Simulation summary

RPBE on r2SCAN geometries gives Ca migration by the vacancy mechanism in V2N (P-31m) (on V's site, paired with a vacancy of V) (remark: the same calculation in r2SCAN missed its lab check) an activation energy for diffusion with a frozen-in vacancy concentration of 2.08 eV.